Simulation summary

According to r2SCAN+rVV10, one Kr atom in amorphous Sc2O3 (at one cell's bottleneck, in a ring of 4 Sc and 4 O atoms, centred 1.62 Å from the nearest atom of the undisturbed glass, closest contact Kr to O 2.41 Å, at the transition state) (remark: a learned potential made the glass; bonds of the glass change; a lower path may be missing) has a Bader charge of Kr of -0.02 e, a largest displacement of an atom of the glass of 1.06 Å and a strain energy of the glass of 3.01 eV.